According to PBEsol, Na substituting for Hf (site 1 of 2) in Hf2NbTi5Si8 (space group Pmm2) (1 in 4) has a near-Fermi-level density of states (DOS, window half-width ≈ 0.4 eV) of 0.586 states/eV per atom.
According to PBEsol, selenium substituting for nitrogen (next to 2 Hf and 4 Ti) in tetragonal ordered Hf0.5Ti0.5N (space group P4/mmm) (1 out of 16) has a near-Fermi-level density of states (DOS, window half-width ≈ 0.4 eV) of 0.379 states/eV per atom.
At the PBE level, As substituting for P (next to 4 Ir, 2 Ru and 3 Sc) in Sc3RuIr2P3 (space group Amm2) (16.7% As) shows a near-Fermi-level density of states (DOS, window half-width ≈ 0.4 eV) of 0.455 states/eV per atom.
At the PW91 level, arsenic substituting for silicon in monoclinic ordered TiSi0.5Ge0.5 (space group C2/m) (25% As-doped) shows a near-Fermi-level density of states (DOS, window half-width ≈ 0.4 eV) of 0.615 states/eV per atom.